| Formula | Symmetry | Method | Result |
|---|---|---|---|
| Pt₂Ni | C2/m, no. 12 | r2SCAN | average net Bader charge per Ni atom 0.47 e; average net Bader charge per Pt atom -0.24 e |
| Th2Co2Au | Cmmm | r2SCAN | formation enthalpy -0.34 eV per atom |